Simulation summary

* PtCrO4 (space group I4_1md, #109): r²SCAN bulk modulus B 253 GPa